{"compound": "Al4S3Se2Te", "space_group": "Cm", "method": "DFT (r2SCAN)", "hole effective mass (harmonic mean over directions) [m_0]": 0.659, "G_H [GPa]": 19.18, "VRH Young's modulus [GPa]": 47.63, "formation energy referenced to the I41md phases of Al2S2Se and Al2Te2Se [meV per atom]": 8.832, "isotropic Poisson ratio (VRH)": 0.242, "longitudinal wave velocity of the polycrystalline aggregate [km s⁻¹]": 4.308}
{"compound": "AlIrMgZr", "space_group": "F-43m", "method": "DFT (r2SCAN)", "hole effective mass (harmonic mean over directions) [m_0]": 0.602}
{"compound": "Ga2Mg2S5", "space_group": "P-3m1", "method": "TASK", "hole effective mass (harmonic mean over directions) [m_0]": 0.947}
{"compound": "MoSe2Te2W", "space_group": "C2/m", "method": "TASK", "hole effective mass (harmonic mean over directions) [m_0]": 1.150}
{"compound": "ordered WTe1.5S0.5", "space_group": "Cm", "method": "DFT (LDA)", "hole effective mass (harmonic mean over directions) [m_0]": 1.542}
{"compound": "Mo3S2Se4", "space_group": "Cm", "system": "nanosheet, thickness 1 layer", "method": "rVV10", "hole effective mass (harmonic mean over directions) [m_0]": 0.672}
{"compound": "F3KLi2", "space_group": "I4/mmm", "method": "vdW-DF2", "hole effective mass (harmonic mean over directions) [m_0]": 2.143}
{"compound": "CsSbSn", "space_group": "P6_3mc", "method": "DFT (PBEsol)", "hole effective mass (harmonic mean over directions) [m_0]": 0.198, "G_H [GPa]": 12.86, "VRH Young's modulus [GPa]": 32.51, "C11 [GPa]": 39.29, "C12 [GPa]": 17.38}
{"compound": "I6Mn2Pb", "space_group": "C2/m", "method": "r²SCAN+D3(BJ)", "hole effective mass (harmonic mean over directions) [m_0]": 0.919, "maximum spin magnetic moment on a single atom [Bohr magnetons]": 4.648}
{"compound": "AlInSe3", "space_group": "R3m", "system": "nanosheet, thickness 1 layer", "method": "rVV10", "hole effective mass (harmonic mean over directions) [m_0]": 0.501}
{"compound": "Sc2Se3", "space_group": "P2_1/m", "method": "DFT (LDA)", "hole effective mass (harmonic mean over directions) [m_0]": 0.313}
{"compound": "NaBH3", "space_group": "P-1", "method": "DFT (PBEsol)", "hole effective mass (harmonic mean over directions) [m_0]": 1.382, "G_H [GPa]": 9.89, "VRH Young's modulus [GPa]": 26.03, "isotropic Poisson ratio (VRH)": 0.316, "longitudinal wave velocity of the polycrystalline aggregate [km s⁻¹]": 5.293}
{"compound": "Mg6OSSi2", "space_group": "C2/m", "method": "DFT (r2SCAN)", "remark": "doubtful: the gap is so narrow that the bands may be inverted", "hole effective mass (harmonic mean over directions) [m_0]": 0.244}
{"compound": "HfPtS6Sn", "space_group": "P312", "method": "EV93", "remark": "doubtful", "hole effective mass (harmonic mean over directions) [m_0]": 1.216}
{"compound": "GaNSiSr2", "space_group": "P2_1/m", "method": "DFT (r2SCAN)", "remark": "doubtful: the gap is so narrow that the bands may be inverted", "hole effective mass (harmonic mean over directions) [m_0]": 0.247}
{"compound": "ordered Hf0.25Zr0.75S2", "space_group": "P2/m", "method": "DFT (PBEsol)", "hole effective mass (harmonic mean over directions) [m_0]": 0.750}